Simulation summary

Task: estimate the RPBE//r2SCAN+rVV10 result for the reaction O-H* + O-NbF4* → (O)2NbF3* + HF (later ligand exchange; following O-H* + NbF5 → O-NbF4* + HF; the grafted Nb is bonded to one O and one OH of the surface) on amorphous SiO₂ with 4.1 OH/nm² (1.45 nm² supercell) (remark: not checked against measurements; one patch of a glass that a learned potential made).
Answer: reaction energy with products at infinite separation 0.96 eV, ΔE_rxn (separated products, best site found) 1.14 eV, ΔE(ads. products), pre-desorption reaction energy 0.99 eV and E_des of the gaseous product -0.03 eV

Task: estimate the optB88-vdW//rev-vdW-DF2 result for the reaction CH3CHCHC* → CH3CCHC* + H* on Al-terminated Ni2Al3(10-11) (remark: not checked against measurements).
Answer: energy change of the surface reaction, each species adsorbed on its own -0.15 eV